* MoW$_{5}$Ta (Fmm2, #42), (001) in-plane biaxial strain of -1.5%: r²SCAN volume 16 Å³ per atom
* SnThSe$_{3}$ (P2$_{1}$/m, #11): MACE-MPA-0 (machine-learned potential) shear modulus (Hill average) 21.54 GPa, Young's modulus (Hill average) 53.98 GPa, Poisson's ratio (Hill average) 0.253, longitudinal speed of sound in a polycrystal 3.102 km/s, transverse speed of sound in a polycrystal 1.784 km/s, elastic Debye temperature 192.4 K
* Ti$_{3}$Si$_{5}$C$_{8}$ (P3m1, #156), in the Zr$_{3}$Si$_{5}$C$_{8}$ lattice: HSEsol calculated smallest direct gap 1.858 eV
* Co4NiVS8 (R3m), +1% biaxial strain in the (0001) plane: r²SCAN net magnetic moment 0.2 μB per atom
* Cu$_{6}$LuSe$_{8}$ (Fm$\bar{3}$m, #225): optB86b-vdW density of states within about 0.4 eV of the Fermi level 0.339 states/eV per atom
* Ge$_{2}$Sn$_{3}$S$_{2}$Se$_{8}$ (P3m1, #156): SevenNet-l3i5+D3(BJ) (machine-learned potential) volume 24 Å³ per atom
* stannite HgCu$_{2}$SiTe$_{4}$, at 1 GPa: HSE06 change in volume -1.816 %
* CuAsN$_{2}$ (Fdd2, #43), ordered, space group I$\bar{4}$2d: PET-MAD-S 1.6 (machine-learned potential) volume 11 Å³ per atom
* WTaSSe$_{3}$ (P$\bar{3}$m1, #164), at 4 GPa: r2SCAN+D3(BJ) volume 19 Å³ per atom
* Cr3Si-type PtNb$_{3}$: optPBE-vdW density of states within about 0.2 eV of the Fermi level 1.353 states/eV per atom
* CuCo$_{2}$Ru$_{2}$ (I4mm, #107): r²SCAN (remark: doubtful) bulk modulus 213 GPa
* UZnBa$_{2}$O$_{6}$ (Fm$\bar{3}$m, #225): r²SCAN volume 15 Å³ per atom
* SiPd2 (I4/mmm), +3.38% shear strain between [100] and [001]: SCAN (remark: doubtful) mean Fermi velocity 8.256 10⁵ m/s
* SnInAu$_{6}$Sc$_{8}$ (C2/m, #12): r²SCAN lattice constant a 16.07 Å, lattice constant b 4.834 Å, lattice constant c 8.488 Å, density 9.098 g/cm³, mean distance to the nearest neighbour 2.862 Å, β of the conventional cell 100.8 °
* CoSr$_{2}$Ge (R3m, #160), -1% uniaxial strain parallel to [0001]: r²SCAN volume 31 Å³ per atom
* C$_{10}$H$_{8}$Br$_{2}$F$_{2}$Sb$_{2}$Pt (P$\bar{1}$, #2), (100) in-plane biaxial strain of +1%: HSE06+D3 volume 14 Å³ per atom